{"formula": "La,Y-codoped t-Hf0.5Zr0.5O2 (P42/nmc) with 3.12% La and 3.12% Y on the cation sublattice and 1.56% of O sites vacant for charge compensation", "case": "no applied stress, one SQS realization with cell contents Hf15Zr15LaYO63", "xc": "r2SCAN+rVV10", "remark": "the tetragonal cell is distorted, and is tetragonal only on average", "mean La charge state from Bader partitioning, positive for electron loss [e]": 2.14, "mean Hf charge state from Bader partitioning, positive for electron loss [e]": 2.73, "mean Zr charge state from Bader partitioning, positive for electron loss [e]": 2.69, "mean Y charge state from Bader partitioning, positive for electron loss [e]": 2.27, "mean O charge state from Bader partitioning, positive for electron loss [e]": -1.36}
{"formula": "N_O defect in a-In-Ga-Zn-O with a cation ratio of In:Ga:Zn = 2:1:3", "case": "oxygen position formerly bound to one gallium (1.87 Å) and three zinc atoms (1.97, 2.02, 2.20 Å)", "xc": "DFT (r2SCAN)", "remark": "a learned potential made the glass; not checked against measurements, and a related check on crystals missed; the RPA puts such levels lower in energy; one site in one model", "(-1/+1) thermodynamic transition level below the conduction band edge [eV]": 0.57}
{"formula": "aqueous [BaF(OH)(H2O)7]", "case": "distorted tricapped trigonal prismatic, singlet", "xc": "ωB97M-V/SMD//B3LYP-D4 with no outer waters", "WBI of the Ba-F bond": 0.03, "WBI(Ba–OH)": 0.06, "largest Ba–water Wiberg bond order": 0.04}
{"formula": "neutral Zr atom interacting with a neutral Tc atom in vacuum", "case": "lowest-energy state found, with respect to the isolated atoms", "xc": "scalar-relativistic MP2", "remark": "not checked against measurements; less sure, as one determinant describes the pair poorly", "V(r = 0.45 Å) [eV]": 3501.8, "V(r = 0.5 Å) [eV]": 2512.1}
{"formula": "gaseous SF5Br", "case": "name: bromopentafluorosulfur", "xc": "PBE0-D3(BJ)//ωB97X-D3(BJ)", "adiabatic IP [eV]": 10.96}
{"formula": "monoclinic ZrO2 of space group P21/c doped with Gd (12.5% of cation sites) and Ge (6.25% of cation sites), compensated by vacancies on 3.12% of O sites", "case": "no applied stress, one SQS realization with cell contents Zr26Gd4Ge2O62", "xc": "r2SCAN+rVV10", "mean Gd charge state from Bader partitioning, positive for electron loss [e]": 2.20, "mean Zr charge state from Bader partitioning, positive for electron loss [e]": 2.67, "mean Ge charge state from Bader partitioning, positive for electron loss [e]": 2.55, "mean O charge state from Bader partitioning, positive for electron loss [e]": -1.34}
{"formula": "amorphous In-Ga-Zn oxide (In:Ga:Zn = 3:1:2)", "case": "In atom (neighbours O at 2.16, 2.18, 2.19, 2.21, 2.29 and 2.36 Å; nearest metal In at 3.32 Å; 5.32 Å from the defect) at an O vacancy (charge +1; the missing O was bonded to 1 In and 2 Zn; nearest metals In at 2.0 Å, Zn at 2.1 Å, Zn at 2.2 Å, In at 3.3 Å and Ga at 3.5 Å)", "xc": "HSE06 on r2SCAN geometries", "remark": "not checked against measurements; a learned potential made the glass; this method's Ga and In couplings were 30 to 70% too small in two measured radicals; the isotropic part lacks core polarization; this form is never the stable one in HSE06", "¹¹⁵In Fermi contact hyperfine coupling [MHz]": 43.5, "smallest-magnitude principal value of the ¹¹⁵In hyperfine tensor [MHz]": 42.7, "intermediate-magnitude principal value of the ¹¹⁵In hyperfine tensor [MHz]": 42.9, "¹¹⁵In hyperfine coupling tensor principal component (largest in magnitude) [MHz]": 44.9}
{"formula": "gaseous SnF2Cl2", "xc": "PBE0-D3(BJ)", "molecular dipole [D]": 1.52, "HOMO level [eV]": -10.22, "calculated ΔE_HOMO-LUMO [eV]": 6.94, "zero point energy [kJ mol⁻¹]": 16.9, "standard molar entropy S°_m(298 K) [J/(mol K)]": 360, "harmonic wavenumber of the strongest infrared band [cm⁻¹]": 661}
{"formula": "rhombohedral B4C", "xc": "optB88-vdW//rev-vdW-DF2", "remark": "not checked against measurements", "G_f at 200 °C (harmonic phonon calculation) [eV per atom]": -0.055, "G_f at 300 °C (harmonic phonon calculation) [eV per atom]": -0.055, "G_f at 400 °C (harmonic phonon calculation) [eV per atom]": -0.054}
{"formula": "anatase TiO2 with 2 Ga for Ti and 1 Mo for Ti in 8 formula units", "case": "lowest arrangement found, stress-free, space group Cm", "xc": "r2SCAN+rVV10", "remark": "not checked against measurements", "shortest crystallographic axis length [Å]": 3.760, "length of the second-longest cell vector [Å]": 3.776, "longest lattice parameter [Å]": 9.649, "unit-cell volume per formula unit (V/Z) [Å3]": 34.24, "maximum atomic displacement from ideal positions [Å]": 0.09}
{"formula": "the gas-phase reaction Al(C2H5)2Cl → AlH(C2H5)Cl + C2H4", "xc": "transition-state theory on r2SCAN-D4//PBE0-D3(BJ) with Lindemann falloff", "remark": "the same calculation in ωB97M-V missed its lab check on main-group rates; the saddle lies below the separated products", "log10 of the rate constant in s⁻¹ at 300 °C in 100 Pa of N2": 1.6}
{"formula": "aqueous conversion of [BiCl2(H2O)6]⁺ (dodecahedral, singlet) to [BiCl2(H2O)3]⁺ (square pyramidal, singlet)", "case": "H₂O(l) used to balance the equation", "xc": "ωB97M-V/SMD//B3LYP-D4 with no outer waters", "remark": "not checked against measurements", "change in standard Gibbs free energy at 25 °C [kJ mol⁻¹]": -3.4}
{"formula": "gaseous AuMe(PF3)⁺", "case": "doublet, cation of: methyl(trifluorophosphine)gold", "xc": "ωB97X-D3(BJ)", "Au–C distance [Å]": 2.219, "Au–P distance [Å]": 2.269, "carbon–gold–phosphorus angle [deg]": 180}
{"formula": "gas-phase ligand exchange Pt(MeCp)(CH3)3 + SiH2Cl2 → Pt(MeCp)(CH3)2Cl + SiH2ClCH3", "xc": "PBE0-D3(BJ)//ωB97X-D3(BJ)", "remark": "not checked against measurements; part of the path wasn't followed, so the barrier may be higher", "ΔH‡ (298 K, singlet path, vs. separated reactants) [kJ mol⁻¹]": 154.0}
{"formula": "aqueous oxidation of the Si-Si bond of SiH(OSiH3)2-SiH3 (a cluster model of silicon's native oxide) by HO2⁻", "case": "stepwise oxidation mechanism, 3 additional explicit waters, etchant concentration 1 mol/L", "xc": "ωB97M-V/SMD//B3LYP-D4", "remark": "this method missed its lab check; no saddle was found, so a constrained structure stands in for it; in ωB97M-V/SMD it lies below a neighboring minimum, so is no barrier from that side", "Gibbs free energy of the first transition state (Si-O bond formation) relative to the separated reactants at 25 °C [kJ mol⁻¹]": 15.8}
{"formula": "aqueous cleavage of the Si-As bond of SiH2(OH)-AsH2 (a cluster model of arsenic-doped silicon) by water", "case": "in neat water with 3 additional explicit waters, direct route without adduct formation", "xc": "PBE0-D3(BJ)/SMD//B3LYP-D4", "remark": "this method missed its lab check; the change with temperature is unreliable", "decadic logarithm of the Eyring–Polanyi rate per bond in s⁻¹ at 80 °C in neat water": 0.4, "decadic logarithm of the Eyring–Polanyi rate per bond in s⁻¹ at 160 °C in neat water": 1.4}
{"formula": "the reactant complex of the gas-phase reaction Ru(tmm)(CO)2 + HOSiH2OSiH2OH → RuH(OSiH2OSiH2OH)(tmm)(CO)2", "case": "singlet; second reactant: a molecular model of a pair of neighbouring silanols; surface modeled: silica; tmm: trimethylenemethane", "xc": "ωB97X-D3(BJ)", "entropy difference ΔS vs. free reactants (298 K, 1 bar) [J/(mol K)]": -198.0, "r_Ru–Si (extra reactant–reactant bond) [Å]": 2.43, "Mayer bond order of the additional Ru–Si bond between the two reactants": 0.63, "r_Ru–H (extra reactant–reactant bond) [Å]": 1.64, "Mayer bond order of the additional Ru–H bond between the two reactants": 0.50, "r_C–Si (extra reactant–reactant bond) [Å]": 2.86}
{"formula": "neutral Co atom interacting with a neutral Ni atom in vacuum", "case": "energy: CM frame, scattering: classical, potential: repulsive part, state: lowest found", "xc": "scalar-relativistic LDA", "remark": "not checked against measurements", "cross section for momentum transfer at an energy of 100 eV [Å²]": 3.10, "cross section for momentum transfer at an energy of 300 eV [Å²]": 1.96, "cross section for momentum transfer at an energy of 1000 eV [Å²]": 1.06, "cross section for momentum transfer at an energy of 3000 eV [Å²]": 0.564}
{"formula": "ScAl3", "sg": "Pm-3m", "case": "Sc_Al-V_Al pair", "xc": "DFT (r2SCAN)", "remark": "this method missed its lab check on diffusion in compounds", "activation energy for migration [eV]": 1.15, "diffusion activation energy Q, E_f + E_m, stoichiometric composition at 300 °C [eV]": 4.13}
{"formula": "the Σ97 (5 5 12)[1-10] symmetric tilt grain boundary in bcc Mo", "xc": "DFT (r2SCAN)", "radius of the largest sphere that contains no nucleus [Å]": 2.10}
{"formula": "bare W(110) surface", "case": "Cl atom (in Cl3MoO; bonded to Mo, and to 2 W of the surface) of the adsorbed product of the step MoOCl4 → MoOCl3* + Cl*, θ = 0.88 nm⁻²", "xc": "r2SCAN ΔSCF on r2SCAN+rVV10 geometries", "remark": "its lab check passed, but had no case like this; not fully relaxed in its magnetic state; the product may have lower forms", "BE(Cl 2p3/2) relative to the Fermi edge with single-line experimental calibration [eV]": 199.18}
{"formula": "the aqueous equilibrium [Ru(H2PO4)(H2O)5]²⁺ + H2PO4⁻ ⇌ [Ru(H2PO4)2(H2O)4]⁺ + H2O", "case": "ligand, in any protonation state: phosphate", "xc": "ωB97M-V/SMD//B3LYP-D4 with 12 explicit outer waters", "remark": "this method missed its lab check; the method's mean absolute error on like measurements is 1.8 log units", "log10 of the stability constant at 25 °C": 2.3, "standard reaction Gibbs energy at 25 °C [kJ mol⁻¹]": -13.0}
{"formula": "clean ruthenium (0001) surface", "case": "ordered monolayer of the amine C4H11N (R-NH2 → RNH2*, R = butyl), 3.97 molecules/nm², 1 per cell", "xc": "r2SCAN+rVV10 on rev-vdW-DF2 geometries", "remark": "this kind of calculation missed its lab check; such changes were mostly too negative", "WF shift vs. uncoated substrate [eV]": -2.76}
{"formula": "non-crystalline In–Ga–Zn oxide with [In]:[Ga]:[Zn] = 1:1:4", "case": "Zn atom (bonded to 4 O; 3.29 Å from the defect) at interstitial H (charge -1; as a hydroxyl; nearest metals Ga at 2.4 Å, Zn at 2.5 Å, Zn at 2.6 Å, Ga at 2.8 Å and Ga at 3.0 Å)", "xc": "LAK on r2SCAN geometries", "remark": "such values missed their lab check; a learned potential made the glass; it may ionize in a larger cell; metals trap two of the electrons, and in HSE06 such forms are almost never as stable as charge +1", "⁶⁷Zn quadrupole coupling constant (C_Q) [MHz]": 14.2}